Simulation summary

Formula	Symmetry	System	Theory	Work function [eV]
orthorhombic UFeB$_{4}$	Pbam	(211) surface plane	r²SCAN+rVV10	3.73